Calculations on UNi2Si2 (No. 139) with PBEsol+SOC yield a density of states within about 0.4 eV of the Fermi energy of 1.434 states/eV per atom, a highest spin magnetic moment among all atomic sites of 1.267 Bohr magnetons and a largest orbital moment magnitude on any atom of 1.899 Bohr magnetons. Calculations on LiNbIrAl (No. 129) with optPBE-vdW yield a density of states within about 0.4 eV of the Fermi energy of 0.579 states/eV per atom and a total energy with respect to the F-43m-ordered phase of 397.6 meV/atom. Calculations on Sc3P2Bi (P63/mmc) (-4.5% uniaxial strain along [0001]) with GGA-PBEsol (remark: doubtful: the average over energy may be far from the value at the Fermi level itself, and can even change the other way) yield a density of states within about 0.4 eV of the Fermi energy of 0.388 states/eV per atom. With rev-vdW-DF2, we obtain for Pt3TiTeSe7 (No. 8) ((001) in-plane biaxial strain of +0.8%) a density of states within about 0.4 eV of the Fermi energy of 0.306 states/eV per atom, an E(ε) − E(0) of 0.568 meV/atom and an average of the two in-plane principal stresses (tension taken as positive) of 0.579 GPa. With r2SCAN meta-GGA, we obtain for Ca2CrP3 (P-1) a density of states within about 0.4 eV of the Fermi energy of 0.383 states/eV per atom. Calculations on Hf3Te2Se (No. 12) with DFT-LDA yield a density of states within about 0.4 eV of the Fermi energy of 0.614 states/eV per atom. With DFT-LDA, we obtain for Mo10B4AsP (No. 97) (+2% axial strain in the [100] direction) a density of states within about 0.4 eV of the Fermi energy of 0.690 states/eV per atom. Calculations on CoPdAu2In (No. 156) (+2% [0001] uniaxial strain, lateral dimensions fixed) with GGA-PBEsol yield a density of states within about 0.4 eV of the Fermi energy of 0.945 states/eV per atom, a highest spin magnetic moment among all atomic sites of 1.891 Bohr magnetons, an E(ε) − E(0) of 4.558 meV/atom and an axial stress under uniaxial loading (tensile positive) of 3.943 GPa. With HSEsol, we obtain for Ti5Al11 (P4mm) (+1.2% uniaxial strain along [110]) a density of states within about 0.4 eV of the Fermi energy of 0.313 states/eV per atom. Calculations on ScPd2Ni (No. 123) (ferromagnetic (100) planes stacked antiferromagnetically) with BEEF-vdW yield a density of states within about 0.4 eV of the Fermi energy of 0.900 states/eV per atom and a highest spin magnetic moment among all atomic sites of 0.000 Bohr magnetons. With GGA-PBEsol, we obtain for MnPd5As (No. 123) ((001) in-plane biaxial strain of -3%) (remark: not the ground state) a density of states within about 0.4 eV of the Fermi energy of 0.431 states/eV per atom, a highest spin magnetic moment among all atomic sites of 3.934 Bohr magnetons, an E(ε) − E(0) of 21.36 meV/atom and an average of the two in-plane principal stresses (tension taken as positive) of -7.450 GPa. Calculations on KIrAu3C6N6 (No. 149) with vdW-DF2 yield a density of states within about 0.4 eV of the Fermi energy of 0.371 states/eV per atom. Calculations on Zr2Nb3CrN6 (No. 156) (FM ordering) with DFT-LDA yield a density of states within about 0.4 eV of the Fermi energy of 0.418 states/eV per atom, a spin polarization near EF of -3.73 % and a highest spin magnetic moment among all atomic sites of 1.920 Bohr magnetons. With HSE06 hybrid DFT, we obtain for Ca3Ag2Sn2As4 (No. 164) (keeping the Ca3Ag2Sn2P4 lattice) a density of states within about 0.4 eV of the Fermi energy of 0.124 states/eV per atom. Calculations on Y3Ni4Si4 (Immm) with DFT-LDA yield a density of states within about 0.4 eV of the Fermi energy of 0.618 states/eV per atom. With optPBE-vdW, we obtain for Fe9Co2Pd (No. 123) a density of states within about 0.4 eV of the Fermi energy of 0.832 states/eV per atom, a spin polarization near EF of -25.05 % and a highest spin magnetic moment among all atomic sites of 2.635 Bohr magnetons.